| Crystal | Case | Theory | Remark | ΔE_FS of an interstitial solute, bulk Ru site to Si3N4 fracture surface (negative if bound) [eV] |
|---|---|---|---|---|
| oxygen at the coincidence interface joining Ru(0001) to β-Si3N4(0001) | solute coverage 1 atom per 1.58 nm², 25:3 coincidence cell, 30° rotation, Si3N4 strained 2.6% and 2.6% | r2SCAN | not checked against measurements; an idealized interface, with no sites tried inside the Si3N4; the fracture surfaces are metastable; includes a transfer of charge that parted faces wouldn't have | -2.25 |